Ca3AsI3 in Pm-3m, cubic; HSE06+D3; enthalpy of formation -1.65 eV per atom
Re5RuAlSi3 in P4mm, tetragonal; DFT-r2SCAN; cell volume per atom 13.3 Å3/atom